compound & space group & case & method & remark & result \\
\hline
SiO2 on Si3N4 & - & added Sb atom (bonded to 3 N at 2.06 to 2.18 Å; 6.6 Å into the amorphous Si3N4 from the interface) at a Si dangling bond (backed by three N) with Sb in place of the Si (charge 0; 6.6 Å into the amorphous Si3N4 from the interface) in a stack & HSE06 ΔSCF & atoms' shifts narrowly missed their lab check; one small model of the interface & difference of the Sb 3d binding energy from that of gaseous SbH3 (the solid's counted from the valence band maximum of amorphous Si3N4, and the gas's from the vacuum level) -7.36 eV \\
gaseous SF4Br & - & name: bromotetrafluorosulfur & G0W0@ωB97X-D3(BJ)//ωB97X-D3(BJ) & not checked against measurements; a species has a lower, rearranged form & binding energy of occupied level 1 (counted from the highest, with levels of like energy grouped) 11.2 eV; binding energy of occupied level 2 (counted from the highest, with levels of like energy grouped) 12.1 eV; binding energy of occupied level 3 (counted from the highest, with levels of like energy grouped) 14.2 eV; binding energy of occupied level 4 (counted from the highest, with levels of like energy grouped) 15.0 eV; binding energy of occupied level 5 (counted from the highest, with levels of like energy grouped) 15.8 eV; binding energy of occupied level 6 (counted from the highest, with levels of like energy grouped) 16.1 eV \\
In2O3 (Ia-3) with Nb on 1.56% of the In sites (4.8×10²⁰ cm⁻³) & - & periodic array of neutral dopants, site beside 6 O, at the undoped r2SCAN lattice, site symmetry 2, no spin-orbit coupling & r2SCAN & not checked against measurements & mean energy of the lowest Nb d level in the conduction band (above the valence band edge) 3.46 eV; bottom of the lowest Nb d level in the conduction band (above the valence band edge) 3.31 eV; top of the lowest Nb d level in the conduction band (above the valence band edge) 3.60 eV; filling of the lowest Nb d level in the conduction band 0.0 %; share on Nb of the lowest Nb d level in the conduction band 61 % \\
C impurity at the coincidence interface of (111)-oriented Cu and (110)-oriented W & - & 1 solute per 1.11 nm², 10:8 surface unit cell match, twist angle 5.3°, W strain -0.3% and -2.3% & r2SCAN & not checked against measurements; an idealized interface, with no sites tried inside the W; the conductor would break within itself first & free-surface segregation energy from an interstitial site in bulk Cu (negative if bound) (solute on the Cu fracture surface) -0.31 eV \\
amorphous InGaZnO₄ surface at a coverage of 6.9 OH per nm² & - & N atom (in C8H23N2Si; bonded to 2 C and Si, and to Ga of the surface) of reacted SiH2(NEt2)2 (turned into C8H23N2Si (with H from the slab, on Ga and O)), adsorption density 0.43 nm⁻² & HSE06 ΔSCF on r2SCAN+rVV10 geometries & not checked against measurements; one small patch, and a learned potential made the glass; the surface is metastable, as it has a lower form; other products may be lower & core-level N 1s binding-energy shift (relative to N bonded to 2 C and Si in gaseous SiH2(NEt2)2) 0.22 eV \\
hydroxylated α-cristobalite SiO₂(101) with 4.9 single silanols per nm² & - & reaction O-H* + O-ZrCl3* → (O)2ZrCl2* + HCl (later ligand exchange; following O-H* + ZrCl4 → O-ZrCl3* + HCl; the grafted Zr is bonded to one O and one OH of the surface), 1.63 nm² surface cell & r2SCAN+rVV10 & - & zero-point correction to the activation barrier -0.15 eV; zero-point correction to the reaction energy (to the separated products) -0.16 eV \\
gas-phase oxidative addition Ru(Me-amd)2(CO) + CH4 → RuH(Me-amd)2(CH3)(CO) & - & Me-amd: N,N'-dimethylacetamidinate & ωB97X-D3(BJ) & a species has a lower, rearranged form; the path may end in a higher isomer of the product & C-H distance (broken bond, in the product) 3.30 Å; C-H Mayer bond order (broken bond, in the product) 0.00; Ru-C distance (new bond in the product) 2.12 Å; Ru-C Mayer bond order (new bond in the product) 1.00; Ru-H distance (new bond in the product) 1.55 Å; Ru-H Mayer bond order (new bond in the product) 0.82 \\
4H-SiC & - & C-Ti pair (Cᵢ–Ti_Si), 4H polytype, charge -2, on the Si site with 4 C at 1.88 to 1.89 Å and the C site with 4 Si at 1.88 to 1.90 Å, atom: C with 1 C at 1.46 Å, 2 Si at 1.73 to 1.85 Å and 1 Ti at 1.96 Å, part of the defect & HSE06 ΔSCF on r2SCAN geometries & such values missed their lab check & core-level C 1s binding-energy shift (relative to the mean over C's sites in the perfect crystal) -2.43 eV \\
V-doped 2H-WSe₂ (P63/mmc) with 4.17% of W sites substituted (6.7×10²⁰ cm⁻³) & - & bulk layered compound, periodic impurities in the neutral charge state, lattice vectors from r2SCAN+rVV10 before doping, SOC off & r2SCAN on r2SCAN+rVV10 geometries & the same calculation in HSE06 missed its lab check & computed change in the band gap on doping (between the host-like band edges) -0.049 eV \\
wurtzite AlN & P63mc & Si on Al's site next to Ti on Al's site, charge -1, spin 3/2, about C1 symmetry, nucleus: Al with 4 N at 1.84 to 1.95 Å, 2.9 Å from the atom with the most spin & PBEsol on HSE06 geometries & the isotropic part lacks core polarization & isotropic ²⁷Al hyperfine coupling a 3.54 MHz; axial ²⁷Al hyperfine coupling b (A∥ = a + 2b) 2.15 MHz \\
Mg substituting for Cu at the Σ5 (310)[001] symmetric tilt grain boundary in θ-CuAl2 & - & GB solute coverage = 1.1 atoms nm⁻² & r2SCAN + Landauer transport & this method missed its lab check on pure metals' clean boundaries; may include another fault beside the boundary; may not be converged & specific resistance added to the clean boundary's 0.081 fΩ m²; specific resistance 0.583 fΩ m²; mean electron reflection probability 35.1 %; Landauer conductance per area 0.6013 ×10¹⁵ S/m² \\
cubic Y₂O₃ & - & vacancy-Si pair (V_Y–Si_Y), charge -2, on the Y site with 6 O at 2.25 to 2.33 Å, atom: Si with 4 O at 1.64 to 1.69 Å, part of the defect & r2SCAN ΔSCF & such values missed their lab check; the frozen core may make Si's shifts 10 to 20% too large & core-level Si 2p binding-energy shift (relative to Si on Y's site at charge +1) -0.83 eV; initial-state part of the Si 2p shift (relative to Si on Y's site at charge +1) -0.87 eV; final-state (screening) part of the Si 2p shift (relative to Si on Y's site at charge +1) 0.04 eV \\
C1 Nb1 & Fm3̄m, cubic & interstitial F (Fᵢ) diffusion, in its equilibrium configuration F kicks out a host C atom and occupies its site & PBEsol + harmonic transition-state theory on rescaled r2SCAN geometries and vibrations & not checked against measurements; one saddle of the network is mostly a move of host atoms, with an assumed prefactor; most of the impurity would be trapped at vacancies, so a measured diffusivity would be lower & log10 of the diffusivity in m²/s (100 °C) -38.2; log10 of the diffusivity in m²/s (400 °C) -24.9; log10 of the diffusivity in m²/s (800 °C) -18.7; activation energy of diffusion (Arrhenius slope at 400 °C) 2.21 eV; log10 of the diffusion prefactor D0 in m²/s (400 °C) -8.3 \\
O on C's site with added H near the interface of nitrided SiO2 on the polar faces of 4H-SiC & - & 0.9 Å into 4H-SiC from interface 1, Si face (0001) of 4H-SiC against nitrided SiO₂ & HISS & one site in one model; a metastable level in HSE06; the same calculation in HSE06 missed its lab check & transition level above valence band of 4H-SiC (+3/+2) 1.15 eV; transition level above valence band of 4H-SiC (+2/+1) 0.83 eV; transition level above valence band of 4H-SiC (+1/0) 3.11 eV; transition level above valence band of 4H-SiC (0/-1) 3.17 eV \\
Al3 Ta1 & I4/mmm, tetragonal & D022 structure, [111] tensile loading, all other stress components relaxed to zero & r2SCAN & not checked against measurements; approximate; only a few wavevectors were tested & true stress at the first instability (by a soft phonon) 21.7 GPa; engineering tensile strain at the first instability 13.9 % \\
initially bare rutile-phase GeO₂(110) with O replaced by Br (2 Br per O) at an areal density of 2.8 O nm⁻² & - & 1.07 nm² surface cell & HSE06//r2SCAN+rVV10 & sensitive to the slab's thickness & highest occupied level of the slab's upper half (relative to vacuum) -7.61 eV; lowest unoccupied level of the slab's upper half (relative to vacuum) -4.63 eV \\
reaction SiN(CH3)2* → N(CH3)2* + Si* on Ru/Si-terminated CsCl-type RuSi(110) precovered with 14.4 Si per nm² & - & surface cell area 0.97 nm² & harmonic transition-state theory on optB88-vdW//rev-vdW-DF2 & the same calculation in rev-vdW-DF2 missed its lab check on clean surfaces' barriers; the surface itself rearranges; an adsorbed state may be short-lived & log10 of the backward rate constant in s⁻¹ (300 °C, per site at unit coverages) 3.2 \\
As1 Ga1 & - & vacancy-Ga pair (V_As–Ga_As), ground-state structure at each charge state q & r2SCAN & - & lowest principal value of the elastic dipole (positive if it expands the crystal) (charge 0) -11.5 eV; middle principal value of the elastic dipole (positive if it expands the crystal) (charge 0) -2.3 eV; highest principal value of the elastic dipole (positive if it expands the crystal) (charge 0) 3.1 eV \\
amorphous In-Zn oxide (In:Zn = 1:5) & - & O atom (bonded to 1 In and 3 Zn; 3.64 Å from the defect) at an O vacancy (charge +2; the missing O was bonded to 4 Zn; nearest metals Zn at 2.1 Å, Zn at 2.4 Å, Zn at 2.5 Å, Zn at 3.1 Å and Zn at 3.2 Å) & LAK on r2SCAN geometries & such values missed their lab check; a learned potential made the glass; includes a lasting rearrangement of the glass & quadrupole coupling C_Q of ¹⁷O -2.29 MHz \\
hydroxylated monoclinic ZrO₂(1̄11) with 4.5 bridging OH per nm² & - & ordered monolayer of the silanetriol C8H20O3Si (O-H* + R-Si(OH)3 → O-Si(OH)2R* + H2O, R = octyl), 4.51 × 10¹⁴ molecules/cm², 2 per cell & rev-vdW-DF2 & not checked against measurements; the silanes aren't cross-linked; includes a rearrangement of the surface & reaction energy per molecule (from the uncoated surface and the gas, negative if favourable) -1.60 eV; reaction energy per area (from the uncoated surface and the gas, negative if favourable) -7.2 eV/nm² \\
tetragonal BaTiO₃ & - & Gd substitutional on Ba (Gd_Ba) & DD-RSH-CAM & the perfect host is probably unstable at 0 K; this method missed its lab check on levels & zero phonon line (hole capture at charge 0) 3.67 eV; relaxation energy (hole capture at charge 0) 1.07 eV; mean phonon energy (hole capture at charge 0) 84 meV; lower bound on the Huang Rhys factor (hole capture at charge 0) 12.7; classical barrier to nonradiative capture (hole capture at charge 0) 1.57 eV; emission peak if radiative (hole capture at charge 0) 2.59 eV \\
a single Sn adatom at an A step (with a square microfacet) of Hf(0001) & - & - & r2SCAN+rVV10 & this method missed its lab check on metal adatoms; the program warned about an electronic state; the slab's magnetism may be an artefact & adsorption energy at the step's foot, from the free atom (negative if bound) -5.098 eV \\
bare Ir(111) slab & - & Si atom (bonded to 2 H and 2 N) of intact adsorbed SiH2(NEt2)2, adsorption density 0.63 nm⁻² & RPBE ΔSCF on r2SCAN+rVV10 geometries & its lab check passed, but had no case like this; at best metastable, as a reacted form is lower; a charge-transfer final state, so the main line may lie higher & core-level Si 2p3/2 binding energy (from the Fermi level, calibrated to one measured line) 100.79 eV \\
interstitial H in amorphous In-Ga-Sn oxide (In:Ga:Sn = 4:1:1) & - & mean over samples & HSE06 & a learned potential made the glass; the activation energy is too high, to judge by measurements on In-Ga-Zn oxides & long-range migration barrier from the deepest site (charge +1) 1.43 eV \\